Calculated properties

Task: estimate the r2SCAN result for FeCrO$_{2}$(OH)$_{2}$ (P2$_{1}$/c).
Answer: ΔE$_{f}$ -1.7 eV/atom

Task: estimate the r²SCAN+rVV10 result for HgV$_{2}$O$_{6}$ (C2/m).
Answer: density 6.11 g/cm3, E$_{hull}$ (compound itself excluded from the hull) 6 meV per atom and cohesive energy 5.17 eV/atom

Q: What does r2SCAN give for Yb$_{2}$Si$_{2}$O$_{7}$ (C2/m)?
A: The density is 6.14 g/cm3, the E$_{hull}$ (compound itself excluded from the hull) is -31 meV per atom and the cohesive energy is 6.32 eV/atom.
Experiment gives Yb2Si2O7 (C2/m) a density of 5.99 g/cm³ (directly measured density).

Task: estimate the r²SCANh result for Ca$_{2}$CdTeO$_{6}$ (P2$_{1}$/c).
Answer: average volume per atom 13 Å^3/atom

Task: estimate the r²SCAN+U result for CuMnF4 (P21/c).
Answer: maximum atomic magnetic moment μ$_{max}$ 4.23 Bohr magnetons and spontaneous magnetization 0.69 T

Q: What does r2SCAN give for BaNiP$_{2}$ (Cmcm)?
A: The average volume per atom is 31 Å^3/atom.

Q: What does PBE give for Zr$_{6}$FeGa$_{2}$ (P$\bar{6}$2m)?
A: The ΔE$_{f}$ is -0.4 eV/atom.

Q: What does r2SCAN give for YNi$_{2}$In (Fm$\bar{3}$m)?
A: The average volume per atom is 17 Å^3/atom.

Task: estimate the r²SCAN+U result for NaTi$_{2}$VO$_{6}$ (C2/m).
Answer: density 3.83 g/cm3 and E$_{hull}$ (compound itself excluded from the hull) 12 meV per atom

Task: estimate the LDA result for VCoAs (Pnma).
Answer: ΔE$_{f}$ -0.5 eV/atom

Task: estimate the PBE result for Sr$_{2}$AlPaO$_{6}$ (I4/m).
Answer: magnetic moment 0.0 Bohr magnetons per atom

Q: What does r2SCAN give for Na$_{3}$FeO$_{4}$ (P2/c)?
A: The average volume per atom is 11 Å^3/atom.

Task: estimate the Slack's formula on r²SCAN+rVV10's elastic constants result for BaSiO$_{3}$ (Pbcm).
Answer: lattice thermal conductivity at 300 K from the Slack model 4.3 W/(m K)

Task: estimate the r2SCAN result for GdRhH3 (Pm-3m).
Answer: magnetic moment 1.5 Bohr magnetons per atom

Q: What does HSEsol give for BaZnS$_{2}$ (P3$_{1}$21)?
A: The average volume per atom is 26 Å^3/atom.

Task: estimate the r2SCAN result for La$_{2}$RhSiP (P4/nmm).
Answer: average volume per atom 24 Å^3/atom